orthorhombic Al3PAs2 (space group Imm2, No. 44) (-1% uniaxial strain along [100]) was studied in GFN1-xTB (tight binding), where its elastic strain energy equals 0.599 meV/atom and its uniaxial stress (tension positive) equals -0.906 GPa.

monoclinic AgAl3 (space group C2/m, No. 12) (+1.6% biaxial strain in the (001) plane, other dimensions held) was studied in SevenNet-l3i5 (machine-learned potential), where its elastic strain energy equals 3.999 meV/atom and its mean in-plane stress (negative in compression) equals 2.256 GPa.

Within BLYP, orthorhombic TiNiGe (space group Pnma, No. 62) (+2.4% biaxial strain in the (010) plane) is found to have an elastic strain energy of 11.20 meV/atom and a mean in-plane stress (negative in compression) of 4.919 GPa.

tetragonal LaRu2P2 (space group I4/mmm, No. 139) (+2.4% biaxial strain in the (110) plane, other dimensions held) was studied in CHGNet 0.3.0 (machine-learned potential), where its elastic strain energy equals 14.02 meV/atom and its mean in-plane stress (negative in compression) equals 4.743 GPa.

Within PBE, cubic NaBaZrBiO6 (space group F-43m, No. 216) (+1.2% biaxial strain in the (001) plane) is found to have an elastic strain energy of 3.678 meV/atom and a mean in-plane stress (negative in compression) of 3.441 GPa.

cubic Ba2ZrTiO6 (space group Fm-3m, No. 225) (+1.6% biaxial strain in the (110) plane) was studied in LDA+U+SOC, where its elastic strain energy equals 7.475 meV/atom and its mean in-plane stress (negative in compression) equals 5.500 GPa.

Within PBE, rhombohedral Zn2HfSnO6 (space group R3, No. 146) (-0.8% biaxial strain in the (11-20) plane) is found to have an elastic strain energy of 1.287 meV/atom and a mean in-plane stress (negative in compression) of -2.186 GPa.

antifluorite Li2S (space group Fm-3m) (+1% biaxial strain in the (001) plane) was studied in CHGNet 0.3.0+D3(BJ) (machine-learned potential), where its elastic strain energy equals 0.518 meV/atom and its mean in-plane stress (negative in compression) equals 0.616 GPa.

Cu4Al3 (space group C2/m) (-1% biaxial strain in the (001) plane) was studied in EAM (force field), where its elastic strain energy equals 1.223 meV/atom and its mean in-plane stress (negative in compression) equals -1.550 GPa.

Within PBEsol, rhombohedral InGaPAs (space group R3m, No. 160) (+0.5% biaxial strain in the (0001) plane) is found to have an elastic strain energy of 0.442 meV/atom and a mean in-plane stress (negative in compression) of 0.664 GPa.

orthorhombic Na4AgF3Br2 (space group Immm, No. 71) (-2% uniaxial strain along [010]) was studied in PET-MAD-S 1.6+D3(BJ) (machine-learned potential), where its elastic strain energy equals 1.421 meV/atom and its uniaxial stress (tension positive) equals -1.313 GPa.

InGaAsSb (space group R3m) (-0.75% uniaxial strain along [11-20]) was studied in LDA, where its elastic strain energy equals 0.412 meV/atom and its uniaxial stress (tension positive) equals -0.634 GPa.

Within PBE, kesterite-type copper zinc tin selenide (-1.5% uniaxial strain along [001]) is found to have an elastic strain energy of 0.714 meV/atom and a uniaxial stress (tension positive) of -0.603 GPa.

Within PBE, monoclinic ordered Hf0.375Ti0.625Si (space group Pm, No. 6) (+1.5% biaxial strain in the (001) plane, other dimensions held) (remark: doubtful) is found to have an elastic strain energy of 7.151 meV/atom.

Within LDA, tetragonal ordered InAs0.5P0.5 (space group P-4m2, No. 115) (+2.4% biaxial strain in the (001) plane) is found to have an elastic strain energy of 7.644 meV/atom and a mean in-plane stress (negative in compression) of 1.909 GPa.

monoclinic PdCo2Ni (space group P2_1/m, No. 11) (+1% biaxial strain in the (100) plane) was studied in EAM (force field), where its elastic strain energy equals 1.895 meV/atom and its mean in-plane stress (negative in compression) equals 2.479 GPa.

Within PET-OMAD-S+D3(BJ) (machine-learned potential), orthorhombic silicon(IV) oxide (space group Pccn, No. 56) (+2% biaxial strain in the (100) plane) is found to have an elastic strain energy of 6.442 meV/atom and a mean in-plane stress (negative in compression) of 3.817 GPa.

rhombohedral ordered Ge0.9Si0.1 (space group R3m, No. 160) (+2% uniaxial strain along [11-20], other dimensions held) was studied in LDA, where its elastic strain energy equals 3.969 meV/atom and its uniaxial stress (tension positive) equals 2.839 GPa.

trigonal Cs2PtC2 (space group P-3m1, No. 164) (-2.25% biaxial strain in the (10-10) plane, other dimensions held) was studied in r2SCAN, where its elastic strain energy equals 16.77 meV/atom and its mean in-plane stress (negative in compression) equals -4.272 GPa.

Within EAM (force field), Co2PtPd2Ni3 (space group Pmm2) (+4.5% shear strain between [001] and [100]) is found to have an elastic strain energy of 7.034 meV/atom and a shearing stress (τ) of 4.039 GPa.

Within PBEsol, t-zirconium(IV) oxide (+1.2% biaxial strain in the (001) plane) is found to have an elastic strain energy of 5.338 meV/atom and a mean in-plane stress (negative in compression) of 6.576 GPa.

trigonal B2NP (space group P3m1, No. 156) (+1% uniaxial strain along [1-100], other dimensions held) was studied in BLYP, where its elastic strain energy equals 0.981 meV/atom and its uniaxial stress (tension positive) equals 3.676 GPa.

Within MACE-MPA-0 (machine-learned potential), monoclinic VPtTe4 (space group P2/m, No. 10) (-1.2% biaxial strain in the (001) plane) is found to have an elastic strain energy of 1.293 meV/atom and a mean in-plane stress (negative in compression) of -0.652 GPa.

orthorhombic ordered Zr0.75Ti0.25O2 (space group Amm2, No. 38) (-0.5% uniaxial strain along [100]) was studied in rigid-ion Morse (force field) (remark: doubtful), where its elastic strain energy equals 0.221 meV/atom and its uniaxial stress (tension positive) equals -1.268 GPa.